| Crystal | Symmetry | System | Functional | Remark | Result |
|---|---|---|---|---|---|
| CdGa4As4S | R3m | - | r²SCAN | - | ρ_calc 5.16 g/cm^3; energy relative to competing phases 7 meV per atom; E_coh 3.19 eV per atom |
| La3Mn2Sb3O14 | R-3m | (10-11) surface plane | r²SCAN+U | may be polar | γ_surf 1.14 J m-2 |
| NbW8 | I4/mmm | - | r²SCAN | - | bulk modulus B 302 GPa |
| KBaAg2Po4 | I4mm | - | r²SCAN | - | net magnetic moment μ 0.00 μ_B/atom |
| MgSn(BO3)2 | R-3 | - | DD-RSH-CAM | - | bandgap calculated with the DD-RSH-CAM functional 7.93 eV |
| Sr5NiNb36O96 | Pm | - | r²SCAN | the magnetic order is undecided | net magnetic moment μ 0.01 μ_B/atom |
| platinum cobaltate | R-3m | - | r²SCAN | - | bulk modulus B 264 GPa |
| CaVO2 | R-3m | (10-14) surface plane, on: anion, u: V 4 | r²SCAN+U with 4 eV on V | - | H adsorption energy at an anion site 1.42 eV |